Computed values

Compound, Space group, System, Method, Result
In2AlGa3Se6, P-1, P-1 order with 40% unlike pairs, rev-vdW-DF2, volume per atom 26.5 A^3/atom
In3AlGaP2As3, Pm, -, PET-OMAD-S (machine-learned potential), volume per atom 24.9 A^3/atom
LiHg2TlTe4, Fmm2, -, PET-OMAD-S (machine-learned potential), volume per atom 34.0 A^3/atom
Mg3Cd3S4Se2, P3m1, -3% biaxial strain in the (0001) plane, HSE06 hybrid DFT, lattice strain Δd/d0 of the (0001) planes 2.620 %